Calculated properties

Compound & System & Theory & Remark & Solute segregation energy, referenced to a substitutional site in bulk Mo (negative values favour segregation) [eV] \\
\hline
Ge at the Σ5 (210)[001] symmetric tilt grain boundary in bcc Mo & substituting on the most compressed Mo site, one solute atom per 0.89 nm² & r2SCAN meta-GGA & this method missed its lab check & -0.48 \\